Computed values

## triclinic CuFePt2F12 (copper iron platinum fluoride) (space group P-1), under uniaxial strain of -2.25% in the [100] direction
DFT-PBEsol results
largest spin moment on one atom: 3.883 μB
energy relative to the unstrained cell: 0.897 meV/atom
uniaxial stress, positive in tension: -0.761 GPa

## tetragonal BaSnHf2O6 (barium tin hafnium oxide) (space group P4/mmm)
DFT-PBEsol results
formation energy: -2.93 eV per atom

## monoclinic TaMoW2 intermetallic (space group P2/m)
SevenNet-0 (machine-learned potential) results
volume: 16.6 Å³ per atom

## trigonal As2 Ga5 N4 Sb1 (space group P3m1)
DFT (r2SCAN) results
density: 6.078 g/cm³
mean distance to the nearest neighbour: 2.054 Å
lattice constant a: 3.274 Å
lattice constant c: 19.90 Å
mean distance from the Sb site to its first shell of neighbours: 2.224 Å

## rhombohedral CoNiSi4 (cobalt nickel silicide) (space group R-3m), under uniaxial strain of -0.8% in the [0001] direction
DFT-PBE results
mean transverse strain: 0.191 %

## monoclinic IrPt2Ni5Si8 (iridium platinum nickel silicide) (space group Pm), biaxial ε∥ = +2.4%, (001) plane
DFT-PBEsol results
longest distance from Ni to its first shell of neighbours: 2.833 Å
strain normal to the (001) plane: -1.604 %

## PbGeSi4N8 (space group Pm)
DFT-PBE results
remark: doubtful: it includes the strain energy of another functional's geometry
formation energy: -0.38 eV per atom

## monoclinic Bi2 Cd3 Cl8 S2 (space group C2/m)
HSE06@PBE results
calculated smallest direct gap: 3.819 eV

## 3C-SiC, (001) plane strained biaxially by +1%, remaining dimensions unchanged
DFT-PBE results
mean distance to the nearest neighbour: 1.909 Å
shortest distance from C to its first shell of neighbours: 1.909 Å
longest distance from C to its first shell of neighbours: 1.909 Å

## perovskite RbMnF3 (space group Pm-3m)
DFT-PBEsol results
shear modulus (Hill average): 30.55 GPa
Young's modulus (Hill average): 79.88 GPa
largest spin moment on one atom: 4.094 μB
Poisson's ratio (Hill average): 0.308
longitudinal speed of sound in a polycrystal: 4.997 km/s
transverse speed of sound in a polycrystal: 2.634 km/s
experimental value: shear modulus = 34.1 GPa, Poisson's ratio = 0.284 (perovskite, 300 K, Hill average of measured single-crystal constants, ultrasonic pulse), longitudinal speed of sound = 5.115 km/s (cubic perovskite, 300 K, isotropic Hill average of measured single-crystal elastic constants, ultrasonic pulse), transverse speed of sound = 2.811 km/s (perovskite, 300 K, Hill average of measured single-crystal constants, ultrasonic pulse)

## orthorhombic Pb1 Se1 Sn1 Te1 (space group Pmn21)
HSE06@PBE results
calculated smallest direct gap: 0.864 eV

## ScTaO4 (space group Cmc21)
DFT-PBE results
mean electron effective mass: 2.07 electron masses

## trigonal VMo3N4 (vanadium molybdenum nitride) (space group P-3m1), biaxial ε∥ = +1%, (0001) plane
DFT (r2SCAN) results
lattice constant a: 2.863 Å
lattice constant c: 11.09 Å
density: 8.325 g/cm³
mean distance to the nearest neighbour: 2.142 Å
shortest distance from V to its first shell of neighbours: 2.112 Å
longest distance from V to its first shell of neighbours: 2.112 Å

## tetragonal Ca2 La1 Li1 O12 Ti4 (space group I4/mmm), with the lattice vectors of LiSr2LaTi4O12
r2SCAN0 results
calculated smallest direct gap: 4.585 eV

## trigonal Hf1 Mo1 S3 Te1 (space group P3m1)
PBE+D3(BJ) results
calculated band gap: 0.00 eV

## monoclinic ordered Sn0.5Si0.5O2 (space group C2), biaxial ε∥ = -1.5%, (100) plane
vdW-DF-cx results
hole mass (harmonic mean over directions): 2.146 m_e